Computed values

With DFT-r2SCAN, we obtain for Rb3Cr2H9 [R3m, no. 160] a computed E_g^dir of 3.07 eV.
With DFT-r2SCAN, we obtain for SrCaSi4 [I-4m2, no. 119] a volume per atom of 21.7 A^3/atom.